DFT results

DFT-r2SCAN predicts that MgRh6P4 in P-6m2 has an average atomic basin volume of magnesium from Bader analysis of 5.8 Å3, an average atomic basin volume of rhodium from Bader analysis of 15.0 Å3 and an average atomic basin volume of phosphorus from Bader analysis of 13.8 Å3.
r²SCAN+rVV10 gives Ca₅GeSe₆ in C2/m an average atomic basin volume of calcium from Bader analysis of 13.7 Å3, an average atomic basin volume of germanium from Bader analysis of 18.8 Å3 and an average atomic basin volume of selenium from Bader analysis of 36.0 Å3.
DFT-r2SCAN predicts that α-BP₃N₆ has an average atomic basin volume of boron from Bader analysis of 1.5 Å3, an average atomic basin volume of phosphorus from Bader analysis of 3.3 Å3 and an average atomic basin volume of nitrogen from Bader analysis of 14.0 Å3.
DFT-r2SCAN gives Nb₂FeRh₉ in P4/mmm an average atomic basin volume of niobium from Bader analysis of 11.8 Å3, an average atomic basin volume of iron from Bader analysis of 10.2 Å3 and an average atomic basin volume of rhodium from Bader analysis of 15.1 Å3.
r²SCAN+rVV10 gives Cd₃Tl₂Sb₃ in C2/m an average atomic basin volume of cadmium from Bader analysis of 23.4 Å3, an average atomic basin volume of thallium from Bader analysis of 29.9 Å3 and an average atomic basin volume of antimony from Bader analysis of 34.5 Å3.
r²SCAN+rVV10 predicts that CrHfTe4 in P2/m has an average atomic basin volume of chromium from Bader analysis of 12.2 Å3, an average atomic basin volume of hafnium from Bader analysis of 14.7 Å3 and an average atomic basin volume of tellurium from Bader analysis of 36.0 Å3.
r²SCAN+rVV10 predicts that Tl₄SeI₂ in Pbam has an average atomic basin volume of thallium from Bader analysis of 33.1 Å3, an average atomic basin volume of selenium from Bader analysis of 35.0 Å3 and an average atomic basin volume of iodine from Bader analysis of 46.9 Å3.
r²SCAN+U predicts that LiNiPdF₆ in P4₂nm has an average atomic basin volume of lithium from Bader analysis of 3.0 Å3, an average atomic basin volume of nickel from Bader analysis of 8.7 Å3, an average atomic basin volume of palladium from Bader analysis of 12.3 Å3 and an average atomic basin volume of fluorine from Bader analysis of 12.9 Å3.
DFT-r2SCAN gives orthorhombic AgNbO₃ in Pbcm an average atomic basin volume of silver from Bader analysis of 16.5 Å3, an average atomic basin volume of niobium from Bader analysis of 9.0 Å3 and an average atomic basin volume of oxygen from Bader analysis of 11.9 Å3.
DFT-r2SCAN predicts that SrMgAg in Pnma has an average atomic basin volume of strontium from Bader analysis of 22.2 Å3, an average atomic basin volume of magnesium from Bader analysis of 14.2 Å3 and an average atomic basin volume of silver from Bader analysis of 47.1 Å3.
DFT-r2SCAN predicts that Ag2In4Sn in Cm has an average atomic basin volume of silver from Bader analysis of 22.5 Å3, an average atomic basin volume of indium from Bader analysis of 25.5 Å3 and an average atomic basin volume of tin from Bader analysis of 28.9 Å3.
r²SCAN+U+rVV10 predicts that CsTlMnCl₄ in P2₁/m has an average atomic basin volume of cesium from Bader analysis of 38.2 Å3, an average atomic basin volume of thallium from Bader analysis of 30.5 Å3, an average atomic basin volume of manganese from Bader analysis of 13.2 Å3 and an average atomic basin volume of chlorine from Bader analysis of 33.1 Å3.
DFT-r2SCAN gives W₂N₃ in P3₁ an average atomic basin volume of tungsten from Bader analysis of 10.4 Å3 and an average atomic basin volume of nitrogen from Bader analysis of 11.2 Å3.
r²SCAN+rVV10 predicts that NaHgAlCl₄ in P2₁/m has an average atomic basin volume of sodium from Bader analysis of 9.8 Å3, an average atomic basin volume of mercury from Bader analysis of 43.3 Å3, an average atomic basin volume of aluminum from Bader analysis of 4.5 Å3 and an average atomic basin volume of chlorine from Bader analysis of 34.0 Å3.
DFT-r2SCAN predicts that RuTa₂(P₂O₇)₃ in P2₁/c has an average atomic basin volume of ruthenium from Bader analysis of 13.8 Å3, an average atomic basin volume of tantalum from Bader analysis of 9.0 Å3, an average atomic basin volume of phosphorus from Bader analysis of 2.8 Å3 and an average atomic basin volume of oxygen from Bader analysis of 16.1 Å3.
r²SCAN+rVV10 predicts that BiSnSe in R3m has an average atomic basin volume of bismuth from Bader analysis of 34.5 Å3, an average atomic basin volume of tin from Bader analysis of 27.0 Å3 and an average atomic basin volume of selenium from Bader analysis of 31.8 Å3.
DFT-r2SCAN predicts that LiPaIr in P4/nmm has an average atomic basin volume of lithium from Bader analysis of 3.7 Å3, an average atomic basin volume of protactinium from Bader analysis of 22.1 Å3 and an average atomic basin volume of iridium from Bader analysis of 32.2 Å3.
DFT-r2SCAN predicts that CaZn₂GaAl in I-4m2 has an average atomic basin volume of calcium from Bader analysis of 14.3 Å3, an average atomic basin volume of zinc from Bader analysis of 21.9 Å3, an average atomic basin volume of gallium from Bader analysis of 21.2 Å3 and an average atomic basin volume of aluminum from Bader analysis of 14.5 Å3.
DFT-r2SCAN gives Cu3Au2 in C2/m an average atomic basin volume of copper from Bader analysis of 11.4 Å3 and an average atomic basin volume of gold from Bader analysis of 18.0 Å3.
DFT-r2SCAN predicts that La6Rh2PtN in R3 has an average atomic basin volume of lanthanum from Bader analysis of 27.3 Å3, an average atomic basin volume of rhodium from Bader analysis of 33.0 Å3, an average atomic basin volume of platinum from Bader analysis of 34.5 Å3 and an average atomic basin volume of nitrogen from Bader analysis of 17.1 Å3.
DFT-r2SCAN predicts that V5W2Mo5 in C2/m has an average atomic basin volume of vanadium from Bader analysis of 11.1 Å3, an average atomic basin volume of tungsten from Bader analysis of 18.5 Å3 and an average atomic basin volume of molybdenum from Bader analysis of 16.6 Å3.
r²SCAN+rVV10 gives Cs₂U₂ZrSe₆ in C2/m an average atomic basin volume of cesium from Bader analysis of 38.3 Å3, an average atomic basin volume of uranium from Bader analysis of 22.1 Å3, an average atomic basin volume of zirconium from Bader analysis of 14.3 Å3 and an average atomic basin volume of selenium from Bader analysis of 36.9 Å3.
DFT-r2SCAN predicts that PdAu₆Al₂ in C2/m has an average atomic basin volume of palladium from Bader analysis of 16.8 Å3, an average atomic basin volume of gold from Bader analysis of 20.3 Å3 and an average atomic basin volume of aluminum from Bader analysis of 6.2 Å3.
DFT-r2SCAN predicts that Sc₆Zn₂₃Si in Fm-3m has an average atomic basin volume of scandium from Bader analysis of 11.7 Å3, an average atomic basin volume of zinc from Bader analysis of 16.1 Å3 and an average atomic basin volume of silicon from Bader analysis of 26.7 Å3.